Simulation summary

HISS gives S on O's site near the interface of amorphous HfO2 on monolayer MoS2 (1.2 Å into the amorphous HfO2 from interface 1, at a site bonded to 3 Hf) (remark: one site in one model; includes a wider rearrangement of the stack; not converged with the cell's size; the same calculation in HSE06 missed its lab check) a defect level (+6/+5) above the valence band edge of monolayer MoS2 of 0.10 eV, a defect level (+5/+4) above the valence band edge of monolayer MoS2 of 0.36 eV and a defect level (+4/0) above the valence band edge of monolayer MoS2 of 1.30 eV. HSE06+D3(BJ) gives a complex of one sulfur vacancy and 2 fluorine atoms near the interface of amorphous Al2O3 on single-layer MoS2 (located in the single layer of MoS2, 1.5 Å off interface #1) (remark: one site in one model; includes a wider rearrangement of the stack; its depth differs with its charge; this method missed its lab check) a defect level (0/-1) above the valence band edge of monolayer MoS2 of 1.33 eV. HISS gives an O vacancy near the interface between amorphous SiO2 and monolayer MoS2, SiO2 on top (layer: amorphous SiO2, distance from interface 1: 5.1 Å, bonded atoms: 2 Si) (remark: one site in one model; a metastable level in HSE06; not converged with the cell's size; the same calculation in HSE06 missed its lab check) a defect level (+2/+1) above the valence band edge of monolayer MoS2 of 0.84 eV. HISS predicts that an S-vacancy–H complex near the interface of h-BN on a single MoS2 layer (located in the single layer of MoS2, 1.5 Å off interface #1) (remark: one site in one model; includes a wider rearrangement of the stack; the same calculation in HSE06 missed its lab check) has a defect level (+1/0) above the valence band edge of monolayer MoS2 of 0.66 eV and a defect level (0/-1) above the valence band edge of monolayer MoS2 of 1.30 eV.